DFT results

Task: estimate the DFT-r2SCAN result for Mg2B2O5 (P-1).
Answer: rms displacement at 298 K (O, a) 0.089 Å, rms displacement at 298 K (O, b) 0.073 Å and rms displacement at 298 K (O, c) 0.073 Å

Q: What does r²SCAN+rVV10 and r²SCAN give for CdS (R3m)?
A: The largest shear thickness coupling k2 is 6.5 %, the largest clamped film e31f is 0.50 C/m² and the largest harvesting figure is 3.0 GPa.

Task: estimate the DFT-r2SCAN result for Zr2TiO6 (P42/mnm).
Answer: band edge's slope at 300 K (conduction edge at a fixed lattice) -0.03 meV/K, band edge's zero point shift (conduction edge at a fixed lattice) -312 meV and band edge's shift at 300 K (conduction edge at a fixed lattice) -306 meV

Q: What does HSE06 + spin-orbit coupling give for electron transport in Nb2O5 (P21/m)?
A: The Seebeck coefficient at 600 K (doping 1e+18 per cm³) is -684 μV/K, the Seebeck coefficient at 600 K (doping 1e+19 per cm³) is -486 μV/K, the Seebeck coefficient at 600 K (doping 1e+20 per cm³) is -289 μV/K and the Seebeck coefficient at 600 K (doping 1e+21 per cm³) is -106 μV/K.